Simulation summary

Within r²SCAN with spin–orbit coupling, holes in La2Ag2O2TeSe (P4mm) is found to have a (PF/τ)_max (300 K) of 5.2 ×10¹⁰ W/(m K² s), a (PF/τ)_max (600 K) of 20 ×10¹⁰ W/(m K² s) and a (PF/τ)_max (900 K) of 36 ×10¹⁰ W/(m K² s).
Electrons in SeS (C2) was studied in r²SCAN with spin–orbit coupling, where its (PF/τ)_max (300 K) equals 13 ×10¹⁰ W/(m K² s), its (PF/τ)_max (600 K) equals 34 ×10¹⁰ W/(m K² s) and its (PF/τ)_max (900 K) equals 56 ×10¹⁰ W/(m K² s).
Holes in SrLaAgSeS2 (Cmcm) was studied in r²SCAN with spin–orbit coupling, where its (PF/τ)_max (300 K) equals 9.5 ×10¹⁰ W/(m K² s), its (PF/τ)_max (600 K) equals 22 ×10¹⁰ W/(m K² s) and its (PF/τ)_max (900 K) equals 31 ×10¹⁰ W/(m K² s).
Within r²SCAN with spin–orbit coupling, holes in SrMgSi (Pnma) (remark: The undoped crystal's own electrons and holes change the coefficient by 10 μV/K or more up to 10¹⁸ per cm³ at 300 K, up to 10¹⁹ at 600 K and up to 10²⁰ at 900 K, and the second set's often at heavier doping and lower temperature too. Those values, of which some even have their sign reversed, hang on the gap, and on giving electrons and holes the same relaxation time. r2SCAN usually makes a gap too narrow. HSE06 gives these bands a gap of 0.35 eV) is found to have a maximum PF/τ at 300 K with a Seebeck coefficient of at least 100 μV/K in magnitude of 7.0 ×10¹⁰ W/(m K² s).